First-principles data

amorphous SiO2/predominantly crystalline HfO2 with an oxide layer of 75% aluminum and 25% lithium / r²SCAN with HSE06's opening (remark: a learned potential made the glass) / calculated band gap of the slab 4.914 eV
CuPd(110) on B2O3(01−11) (trigonal boria structure) / r²SCAN+rVV10 (remark: this method failed a lab check: a work of adhesion's change between two substrates) / interfacial work of separation 0.50 J/m² / interfacial work of adhesion (bounded above by 2γ of the metal) 0.50 J/m² / contact angle θ 138 degrees
tetragonal TeO2(101)/hexagonal Co(10-11) / r²SCAN+rVV10 (remark: this method missed its lab check) / static relative permittivity of the film normal to the interface 22.2
orthorhombic PtSi(101)/cubic ZrN(100) / r²SCAN+rVV10 / interfacial work of separation 2.43 J/m² / shortest nearest-neighbour distance across the interface 1.93 Å / work function of PtSi minus that of ZrN 2.94 eV
rhombohedral CaSnF6(01-12)/4H SiC(10-10) junction / r²SCAN+rVV10 with HSE06 band edges / valence band lineup (CaSnF6 measured from SiC) -4.65 eV / conduction band lineup (CaSnF6 measured from SiC) 0.18 eV
InAsP (P content 93.75%)–InGaP (In content 81.25%) heterointerface, (001) orientation, at the in-plane lattice constant of InP / HSE06 + spin-orbit coupling / conduction band lineup (In0.8125Ga0.1875P measured from InAs0.0625P0.9375) 0.083 eV / valence band lineup (InAs0.0625P0.9375 measured from In0.8125Ga0.1875P) -0.024 eV / calculated Eg(InAs0.0625P0.9375) 1.309 eV / calculated Eg(In0.8125Ga0.1875P) 1.368 eV
Zn–BP(001) interface / r²SCAN with HSE06 band edges (remark: this method failed a lab check: a barrier's change between two contacts on one III–V crystal; this method failed a lab check: a barrier's change between two nitrides or other such compounds on Si or Ge) / electron injection barrier 1.17 eV / hole injection barrier 0.78 eV
ML PdSe2 in contact with Ti(10-10) / r²SCAN+rVV10 with HSE06 band edges (remark: the sheet didn't stay whole; this method failed a lab check: a barrier's change between two contacts, against spectra) / electron injection barrier 1.294 eV / hole injection barrier 0.951 eV
orthorhombic NiSi(001)/monoclinic La2SiO5(10-1) interface / r²SCAN+rVV10 with HSE06 band edges (remark: this method failed a lab check: a barrier's change between two metals on one substrate) / electron injection barrier 2.23 eV / hole injection barrier 4.01 eV
substitutional La on the Ti site at the C54-TiSi2(010)/Si(001) interface, sheet concentration of 1.35×10¹⁴ atoms/cm² / HSE06 (remark: a lone dopant may differ; an idealized interface; the same calculation in r2SCAN failed its lab check) / electron Schottky barrier height 0.35 eV / p-type Schottky barrier height 0.80 eV
CoAs–6H-SiC(0001) interface / r²SCAN with HSE06 band edges (remark: this method failed its lab check) / electron injection barrier 1.29 eV / hole injection barrier 1.62 eV
Dy–SiGe(110) interface / r²SCAN with HSE06 band edges (remark: 4f levels left out) / electron injection barrier 0.73 eV / hole injection barrier 0.31 eV
Ga(010) on MoSi2(101) (molybdenum disilicide structure) / r²SCAN+rVV10 / interfacial work of separation 2.32 J/m² / interfacial work of adhesion (bounded above by 2γ of the metal) 2.32 J/m² / contact angle θ 41 degrees / separation between the metal and substrate slabs 1.72 Å
rhombohedral Ti8C5(0001)/cubic KHgF3(100) / r²SCAN+rVV10 / shortest nearest-neighbour distance across the interface 2.10 Å / interfacial dipole 0.57 eV
cubic ZrO2(110)/orthorhombic MgGeN2(010) junction / r²SCAN+rVV10 with HSE06 band edges / valence band lineup (ZrO2 measured from MgGeN2) -1.63 eV / conduction band lineup (ZrO2 measured from MgGeN2) -0.80 eV
amorphous SiO2/largely crystalline HfO2 with an oxide layer of 50% Dy and 50% Sn / r²SCAN with HSE06's opening (remark: a learned potential made the glass; 4f levels left out) / calculated band gap of the slab 3.986 eV
amorphous SiO2/predominantly crystalline HfO2 with an oxide layer of 50% cerium and 50% strontium / r2SCAN (remark: a learned potential made the glass) / ΔVt -0.709 V / thickness increment Δt 2.764 Å / energy per cation with respect to the bulk crystalline oxide -0.347 eV
Cu(001)–PtSi(111) interface / r²SCAN+rVV10 / interfacial work of separation 2.94 J/m² / interfacial work of adhesion (bounded above by 2γ of the metal) 2.94 J/m² / contact angle θ 63 degrees / separation between the metal and substrate slabs 1.60 Å
TiSb2–4H-SiC(000-1) interface / r²SCAN with HSE06 band edges (remark: this method failed its lab check) / electron injection barrier 1.39 eV / hole injection barrier 1.74 eV
Ba(110) on KBr(001) (rock salt structure) / r²SCAN+rVV10 with HSE06 band edges / electron injection barrier 0.45 eV
YB2–InP(110) interface / r²SCAN with HSE06 band edges (remark: this method failed its lab check) / electron injection barrier 0.25 eV / hole injection barrier 1.09 eV
P63mc MoN(11-20) on R-3 MgTiO3(01-12) / r²SCAN+rVV10 with HSE06 band edges (remark: this method failed a lab check: a barrier's change between two metals on one substrate) / electron injection barrier 0.84 eV / hole injection barrier 4.43 eV
As segregated on the Si site at the C49-TiSi2(131)/Si(111) contact interface, sheet concentration of 1.3×10¹⁴ atoms/cm² / r2SCAN (remark: an idealized interface; this method failed its lab check) / electron Schottky barrier height 0.51 eV / p-type Schottky barrier height 0.27 eV
Pt(111)–Al-terminated Ti2AlN(0001) interface / r²SCAN+rVV10 (remark: this method failed its lab check) / interfacial work of separation 4.83 J/m² / contact angle θ 0 degrees